Computed values

CHCCHCO on Ru(10-11); r2SCAN+rVV10//rev-vdW-DF2 (remark: the same calculation in rev-vdW-DF2 missed its lab check on binding energies); ΔG_ads (harmonic approximation, 200 °C, 10 Pa) -4.22 eV; ΔG_ads (harmonic approximation, 300 °C, 10 Pa) -3.89 eV; ΔG_ads (harmonic approximation, 400 °C, 10 Pa) -3.57 eV